Computed values

[r²SCAN+rVV10 with HSE06 band edges] hexagonal CuI (11-20) on CrSBr (001): valence band offset of CuI with respect to CrSBr = 0.98 eV, conduction band offset of CuI with respect to CrSBr = 1.84 eV
[r²SCAN+rVV10 with HSE06 band edges] Na₂Te (110) on InTaO₄ (010): valence band offset of Na₂Te with respect to InTaO₄ = 2.24 eV, conduction band offset of Na₂Te with respect to InTaO₄ = -0.40 eV
[r²SCAN+rVV10 with HSE06 band edges] Cu₂MgSiS₄ (110) on SrCaGe (101): valence band offset of Cu₂MgSiS₄ with respect to SrCaGe = -2.01 eV, conduction band offset of Cu₂MgSiS₄ with respect to SrCaGe = 0.24 eV
[r²SCAN+rVV10 with HSE06 band edges] ZnCN₂ (110) on YCuS₂ (100): valence band offset of ZnCN₂ with respect to YCuS₂ = -1.14 eV, conduction band offset of ZnCN₂ with respect to YCuS₂ = 1.13 eV
[r²SCAN+rVV10 with HSE06 band edges] ZnGa₂Se₄ (100) on FeS₂ (100): valence band offset of ZnGa₂Se₄ with respect to FeS₂ = -0.05 eV, conduction band offset of ZnGa₂Se₄ with respect to FeS₂ = 0.14 eV
[r²SCAN+rVV10] MgGeAs₂ (100) on Ge (100), fit 2 (remark: this method missed its lab check): valence band offset of MgGeAs₂ with respect to Ge = -0.36 eV, conduction band offset of MgGeAs₂ with respect to Ge = 0.49 eV
[r²SCAN+rVV10 with HSE06 band edges] 4H SiC(11-20) on F-43m BN(100): valence band offset of SiC with respect to BN = 0.21 eV, conduction band offset of SiC with respect to BN = -2.44 eV
[r²SCAN+rVV10 with HSE06 band edges] RuSb₂ (110) on Se (10-10): valence band offset of RuSb₂ with respect to Se = 0.71 eV, conduction band offset of RuSb₂ with respect to Se = -0.34 eV
[r²SCAN+rVV10 with HSE06 band edges] Ca₂Ge (001) on Ba₂ZrS₄ (001): valence band offset of Ca₂Ge with respect to Ba₂ZrS₄ = 1.97 eV, conduction band offset of Ca₂Ge with respect to Ba₂ZrS₄ = 1.31 eV
[r²SCAN+rVV10] AlSb (100) on ZnSnSb₂ (100), fit 3 (remark: not checked against measurements): valence band offset of AlSb with respect to ZnSnSb₂ = -0.56 eV, conduction band offset of AlSb with respect to ZnSnSb₂ = 0.64 eV
[r²SCAN+rVV10 with HSE06 band edges] AlInP₂ (100) [zincblende (110)] on LuN (100): valence band offset of AlInP₂ with respect to LuN = 0.22 eV, conduction band offset of AlInP₂ with respect to LuN = 1.35 eV
[r²SCAN+rVV10 with HSE06 band edges] Ga₂Te₅ (101) on GaSe (0001) (P6₃/mmc): valence band offset of Ga₂Te₅ with respect to GaSe = 0.01 eV, conduction band offset of Ga₂Te₅ with respect to GaSe = -0.29 eV
[r²SCAN+rVV10 with HSE06 band edges] cubic CdS (110) on Li₃NbO₄ (110): valence band offset of CdS with respect to Li₃NbO₄ = 1.41 eV, conduction band offset of CdS with respect to Li₃NbO₄ = -1.96 eV
[r²SCAN+rVV10 with HSE06 band edges] R-3 CaPdF6(11-20) on I4/mmm BaO2(001): valence band offset of CaPdF₆ with respect to BaO₂ = -2.58 eV, conduction band offset of CaPdF₆ with respect to BaO₂ = -2.00 eV
[r²SCAN+rVV10] CuAlTe₂ (001) on GaSb (100), fit 2 (remark: not checked against measurements): valence band offset of CuAlTe₂ with respect to GaSb = -0.09 eV, conduction band offset of CuAlTe₂ with respect to GaSb = 1.18 eV
[r²SCAN+rVV10 with HSE06 band edges] Ca₂V₂O₇ (100) on HgCdO₂ (11-1): valence band offset of Ca₂V₂O₇ with respect to HgCdO₂ = -1.40 eV, conduction band offset of Ca₂V₂O₇ with respect to HgCdO₂ = 1.26 eV
[r²SCAN+rVV10 with HSE06 band edges] RbTbS₂ (0001) on hexagonal MoS₂ (0001) (remark: 4f levels left out): valence band offset of RbTbS₂ with respect to MoS₂ = 0.87 eV, conduction band offset of RbTbS₂ with respect to MoS₂ = 2.55 eV
[r²SCAN+rVV10 with HSE06 band edges] I-42d CdSnAs2(110) on F-43m CuI(110) (remark: not checked against measurements): valence band offset of CdSnAs₂ with respect to CuI = 0.38 eV, conduction band offset of CdSnAs₂ with respect to CuI = -1.99 eV
[r²SCAN+rVV10 with HSE06 band edges] Pnma Sb2S3(100) on Fd-3m La2Hf2O7(110): valence band offset of Sb₂S₃ with respect to La₂Hf₂O₇ = 1.89 eV, conduction band offset of Sb₂S₃ with respect to La₂Hf₂O₇ = -2.23 eV
[r²SCAN+rVV10 with HSE06 band edges] Ag₂GeO₃ (011) on InGaSb₂ (100) [zincblende (110)]: valence band offset of Ag₂GeO₃ with respect to InGaSb₂ = -1.38 eV, conduction band offset of Ag₂GeO₃ with respect to InGaSb₂ = -0.25 eV
[r²SCAN+rVV10 with dielectric-dependent hybrid r²SCAN band edges] F-43m ZnTe(110) on P-4m2 CdZnTe2(100) [zincblende (110)], fit 4 (remark: this method missed its lab check): valence band offset of ZnTe with respect to CdZnTe₂ = -0.26 eV, conduction band offset of ZnTe with respect to CdZnTe₂ = 0.23 eV
[r²SCAN+rVV10 with HSE06 band edges] SrO (100) on BeO (10-10): valence band offset of SrO with respect to BeO = 1.35 eV, conduction band offset of SrO with respect to BeO = -3.47 eV
[r²SCAN+rVV10 with HSE06 band edges] SrTiO₃ (100) on OsAl₂ (001): valence band offset of SrTiO₃ with respect to OsAl₂ = -2.81 eV, conduction band offset of SrTiO₃ with respect to OsAl₂ = -0.51 eV
[r²SCAN+rVV10 with HSE06 band edges] Cmcm SnSe(010) on F-43m TiNiSn(100): valence band offset of SnSe with respect to TiNiSn = 0.21 eV, conduction band offset of SnSe with respect to TiNiSn = 0.10 eV